Computed values

Task: estimate the PET-OMat-S (machine-learned potential) result for Y<sub>2</sub>SnC in R-3m, rhombohedral.
Answer: wavenumber of the lowest-lying optical phonon at the Brillouin zone centre (negative if imaginary) 66.12 1/cm

Q: What does rVV10 give for In<sub>3</sub>Ga<sub>3</sub>SSe<sub>5</sub> in Cm, monoclinic?
A: The V/N is 27.7 Å3/atom.

Task: estimate the r²SCAN+rVV10 result for F substituting for O (4-fold site) in güggenite (MgCu<sub>2</sub>O<sub>3</sub>) (1/24 substitution).
Answer: near-Fermi-level density of states (DOS, window half-width ≈ 0.4 eV) 0.369 states/eV per atom

Q: What does DD-r²SCANH give for KLaSiS<sub>4</sub> in P2<sub>1</sub>, monoclinic?
A: The calculated widest band gap in the vicinity of the Fermi level is 4.611 eV and the calculated HOMO-LUMO gap is 4.611 eV.

Task: estimate the HSE06 result for CaSc<sub>4</sub>Zn<sub>5</sub> in P4/mmm, tetragonal.
Answer: near-Fermi-level density of states (DOS, window half-width ≈ 0.2 eV) 0.529 states/eV per atom

Q: What does HSE06 give for B substituting for P in SrScP in P4/nmm, tetragonal (1/8 substitution)?
A: The near-Fermi-level density of states (DOS, window half-width ≈ 0.4 eV) is 0.508 states/eV per atom.

Task: estimate the HSE06 result for CsRbZn<sub>2</sub>P<sub>2</sub>(11-20) in P-3m1, trigonal (8.1-Å-thick slab).
Answer: mean NN distance 2.642 Å, slab thickness between the outermost nuclei 7.660 Å and separation of the closest pair of atoms 2.205 Å

Q: What does PBEsol give for Nb<sub>2</sub>Mo<sub>6</sub>C<sub>3</sub>N<sub>5</sub> in P3m1, trigonal?
A: The E<sub>form</sub> is -0.57 eV per atom.

Task: estimate the HISS result for a (100) thin film of Ta<sub>4</sub>W (t<sub>film</sub> ≈ 7 Å, surface ∥ parent {210}_cubic, outermost Ta → V).
Answer: calculated band gap E<sub>g</sub> 0.00 eV

Task: estimate the PBEsol result for Zr<sub>3</sub>TiFe<sub>2</sub>As<sub>3</sub> in Amm2, orthorhombic.
Answer: excess enthalpy over a mechanical mixture of Amm2 Ti<sub>4</sub>Fe<sub>2</sub>As<sub>3</sub> and Amm2 Zr<sub>4</sub>Fe<sub>2</sub>As<sub>3</sub> -55.44 meV/atom, Poisson's ratio (Hill) 0.287, polycrystalline P-wave velocity 5.880 km/s, transverse wave speed c<sub>T</sub> in a polycrystalline solid 3.215 km/s and Debye temperature (elastic) 426.1 K

Task: estimate the HSE06 result for Rh<sub>5</sub>AgIn<sub>4</sub>(110) in P4/mmm, tetragonal (9.0-Å-thick slab).
Answer: near-Fermi-level density of states (DOS, window half-width ≈ 0.2 eV) 0.418 states/eV per atom

Q: What does HSE06 give for B substituting for Be in BeHgS<sub>2</sub> in P-4m2, tetragonal (1/8 substitution) (remark: doubtful: it includes the strain energy of another functional's geometry)?
A: The substitutional energy is 3.70 eV.

Task: estimate the HSE06 result for Hg<sub>3</sub>ZnSe<sub>4</sub>(100) in I-42m, tetragonal (15.0-Å-thick slab).
Answer: calculated E<sub>g</sub> (direct) 1.131 eV

Task: estimate the LDA result for Ru substituting for Ir in TiIrPdCu in F-43m, cubic (1/8 substitution).
Answer: near-Fermi-level density of states (DOS, window half-width ≈ 0.4 eV) 0.358 states/eV per atom

Q: What does r²SCAN+D3(BJ) give for neutral Hf on the Pd site in ScHfIrPd in F-43m, cubic (pure-element reservoirs, 32-atom supercell)?
A: The formation enthalpy is 2.83 eV.

Task: estimate the HSE06 result for Sr3HfAl2O9 in P-3m1.
Answer: E<sub>form</sub> -2.81 eV per atom